Calculated properties

Task: estimate the DFT (PBEsol) result for FePd2Ni (space group P2/m) (at 12 GPa).
Answer: distance from Pd to its farthest first-shell neighbor 2.629 Å and relative volume change -5.043 %

Q: What does r2SCAN meta-GGA give for PdSn3 (space group Cmce, #64) ((100) plane strained biaxially by +3%)?
A: The distance from Pd to its farthest first-shell neighbor is 2.935 Å and the lattice strain Δd/d0 of the (100) planes is -2.388 %.